With a mean-field microkinetic model on RPBE//rev-vdW-DF2 (worse than guessing on published processes), we obtain for thermal atomic layer deposition of ruthenium on Ru(10-15) from (2,4-dimethylpentadienyl)(ethylcyclopentadienyl)ruthenium and then HCOOH (doses: 10 Pa for 2 s then 100 Pa for 10 s, with 5 s purges, dmpd: 2,4-dimethylpentadienyl) (remark: this model missed its lab check; every site acts as a step edge in the model; the precursor already loosens a ligand as it lands; the model has no sink for the precursor's carbon, so any that stays limits growth; no growth of Ru, with solid C favoured; that may be false, as this functional puts deposition too far uphill) a net GPC (Ru, 100 °C) of 0.00 atoms/nm², a net GPC (Ru, 200 °C) of 0.00 atoms/nm² and a net GPC (Ru, 300 °C) of 0.00 atoms/nm².